the gas-phase protolysis MoHCp(CO)3 + HCl → MoHCl(CO)3 + CpH
functional: ωB97X-D3(BJ)
internuclear separation of the reacting Mo–C bond in the first reactant: 2.31 Å
Mayer bond index for the Mo-C bond that reacts in the first reactant: 1.96
Hirshfeld stockholder charge of the first reactant's molybdenum atom: 0.30 e
length of the hydrogen–chlorine bond that reacts in the second reactant: 1.28 Å
BO_Mayer(H–Cl) of the reacting bond in reactant 2: 0.99

exchange reaction Mo(CH₃)Cl₄(g) + Al(CH₃)₃(g) → Mo(CH₃)₂Cl₃(g) + Al(CH₃)₂Cl(g)
functional: ωB97X-D3(BJ)
length of the new molybdenum–carbon bond in the first reaction product: 2.09 Å
Mayer bond order of the first product's new molybdenum–carbon bond: 1.11
Hirshfeld charge q(Mo) in the first product: 0.66 e
interatomic distance R(Al-Cl) of the newly created bond in the second product: 2.11 Å
Mayer bond order (MBO) of the newly formed Al–Cl bond in the second product: 1.14
Hirshfeld charge of the aluminum atom in the second product: 0.58 e